a-InGaZnO4 at a low density of 5.53 g/cm³, O atom (bonded to 4 In; 3.64 Å from the defect) at interstitial H (charge +1; as a hydroxyl; nearest metals Ga at 2.4 Å, Ga at 2.5 Å, In at 2.7 Å, Ga at 2.8 Å and In at 3.5 Å) by r2SCAN (remark: such values missed their lab check; a learned potential made the glass) => ¹⁷O quadrupole coupling C_Q (eQV_zz/h) 1.14 MHz, asymmetry parameter η of the electric field gradient tensor 0.51